Formula; Symmetry; System; Method; Calculated band gap [eV]; observed
As4HgIn4Se; R3m; -; r2SCAN meta-GGA; 0.0; -
Au2MgSiTe4; I-42m; -; DFT-LDA; 0.0; -
Ba2CoMg4Pt; Pm; -; r2SCAN meta-GGA; 0.0; -
C2N2Te4; P21/c; -; HISS; 2.0; -
LaPd3; P6_3/mmc; -; HSE06 hybrid DFT; 0.0; LaPd3 (Pm-3m): band gap 0 eV (a metal, no gap)
Ag5Al3; P3m1; -; HSE06 hybrid DFT; 0.0; -
Ti2ScN; R-3m; on the lattice of Ti2GaN; HSE06 hybrid DFT; 0.0; -
AuMgSb; F-43m; (001) in-plane biaxial strain of +1%; r²SCAN+D3(BJ); 0.0; -
AgRuW2; Pmm2; P = 4 GPa; r2SCAN meta-GGA; 0.0; -
AgBr7Cs2; I4/mmm; -; HSE06 hybrid DFT; 1.4; -
CsMnO6Ru; P-31m; -; DFT-LDA; 0.0; -
Ba2ZnBi2; Ibam; -1.2% uniaxial strain along [010]; r2SCAN meta-GGA; 0.4; -
InKTe; Cmcm; -; HSE06 hybrid DFT; 0.4; -
MgCdS2; Cm; -; DFT-LDA; 2.0; -
CdMg6Pt8Zn; Cmmm; -; DFT-LDA; 0.0; -
S3Se3TiZr2; R3; uniaxial strain ∥ [11-20]: -0.5%; HSE06+D3; 0.9; -